[LAK on r²SCAN geometries] a-InGaZnO4, Ga atom (bonded to 5 O; to 4 O without the defect; 2.41 Å from the defect) at interstitial H (charge +1; as a hydroxyl; nearest metals Ga at 2.4 Å, In at 2.6 Å, Ga at 2.8 Å, Ga at 2.9 Å and Zn at 3.0 Å) (remark: such values missed their lab check; a learned potential made the glass; includes a lasting rearrangement of the glass): C_Q(⁷¹Ga) = 22.4 MHz